Cd2La2Sb2N (I4/mmm) by PET-OMAD-S (machine-learned potential) => isotropic shear modulus μ (Hill approximation) 14.51 GPa, E_Hill 40.46 GPa, C11 87.62 GPa, C12 58.60 GPa, C13 35.97 GPa, C33 137.5 GPa
KGeP (R3m) by PET-OMat-S (machine-learned potential) => isotropic shear modulus μ (Hill approximation) 22.98 GPa, E_Hill 56.01 GPa, C11 73.19 GPa, C12 16.48 GPa, C13 13.71 GPa, C33 65.31 GPa
hexagonal Nb₄GeSiN₂ (#187) by PET-OMAD-S (machine-learned potential) => isotropic shear modulus μ (Hill approximation) 81.11 GPa, E_Hill 214.1 GPa, C11 257.8 GPa, C12 133.1 GPa, C13 185.3 GPa, C33 286.6 GPa
orthorhombic ordered Hf₀.₅Ti₀.₅Ir (#74) by PET-OMat-S (machine-learned potential) => isotropic shear modulus μ (Hill approximation) 53.16 GPa, E_Hill 146.2 GPa, maximum zone-centre vibrational frequency of the computational cell 243.1 cm⁻¹, ΔH_mix relative to TiIr (Cmmm) and HfIr (Cmmm) 18.38 meV atom⁻¹, ν_H 0.375, longitudinal wave velocity of the polycrystalline aggregate 4.142 km/s
Ga3Al2P4Sb (R3m) by PET-OMAD-S (machine-learned potential) => isotropic shear modulus μ (Hill approximation) 36.84 GPa, E_Hill 94.43 GPa, C11 125.7 GPa, C12 49.27 GPa, C13 39.15 GPa, C33 142.7 GPa
hexagonal MoVN₂ (#174) by PET-MAD-S 1.6 (machine-learned potential) => isotropic shear modulus μ (Hill approximation) 189.7 GPa, E_Hill 466.5 GPa, C11 522.0 GPa, C12 182.6 GPa, C13 126.1 GPa, C33 677.7 GPa
rhombohedral LuTaC₂ (#166) by PET-OMat-S (machine-learned potential) => isotropic shear modulus μ (Hill approximation) 165.5 GPa, E_Hill 397.3 GPa, C11 439.2 GPa, C12 104.0 GPa, C13 124.5 GPa, C33 406.5 GPa
Cd4BeSeTe4 (R3m) by PET-OMat-S (machine-learned potential) => isotropic shear modulus μ (Hill approximation) 15.04 GPa, E_Hill 39.98 GPa, C11 58.80 GPa, C12 27.60 GPa, C13 26.34 GPa, C33 75.11 GPa